Computed values

Q: What does DD-RSH-CAM give for As substituting for Al in Al7 In1 N8 [Cm] (chemically ordered alloy, 2a site, 4 N neighbors, mean bond length 1.91 Å)?
A: The shortest As–N separation, defect charge -2 is 1.98 Å and the As dopant offset from the lattice site at q = -2 is 0.55 Å.

Q: What does HSE06-D3(BJ)//r²SCAN+rVV10 give for the reaction SiH2Cl2(g) → SiH2Cl* + Cl* (dissociative adsorption; SiH2Cl goes to the Ge atom and Cl to the Si atom) at the two atoms of one dimer (bare Si and bare Ge) on Si(001)-(2×1) with all other surface sites capped by H (surface supercell of 2.36 nm²) (remark: not checked against measurements)?
A: The energy of adsorption before reaction, with negative values for bound states is -0.56 eV and the reaction energy ΔE, separated reactants → product is -2.27 eV.

Q: What does DFT (r2SCAN) give for layered hexagonal (held flat) ZnO with Cd on 33.3% of the cation sites (stress-free, one quasi-random Zn32Cd16O48 cell) (remark: the same calculation in HSE06 missed its lab check)?
A: The computed bandgap energy (counting any defect levels) is 0.84 eV.

Q: What does r²SCAN+rVV10 give for the reaction [C5H9O2]* + HfCl4 → Cl* + [C5H9O2]HfCl3 at a full inhibitor layer of pivalic acid (bound by tBuCOOH + OH* → C5H9O2* + H2O; 2.8 per nm²) on a-SiO$_{2}$ (4.1 OH/nm²) (supercell area of 1.45 nm²) (remark: one patch of a glass that a learned potential made; the slab has a lower form)?
A: The Bader atomic charge of the Si atom taking part in the reaction, at the transition state is 3.32 e, the Bader atomic charge of the O atom taking part in the reaction, at the transition state is -1.39 e, the Bader atomic charge of the Hf atom taking part in the reaction, at the transition state is 2.49 e and the Bader atomic charge of the Cl atom taking part in the reaction, at the transition state is -0.67 e.